TiN/HfO2/SiO2 (t_HfO2 = 1.9 nm, t_SiO2 = 0.7 nm, 2 Ti at cap plane, 3 N at O plane, 4 Al at contact plane) was studied in PBEsol, where its work of separation W_sep equals 8.02 J m-2. the type-A CoSi2/Si interface with 1/3 ML of B in plane 2 and a doping concentration of 2 × 10²⁰ cm⁻³ was studied in PBE, where its work of separation W_sep equals 2.69 J m-2.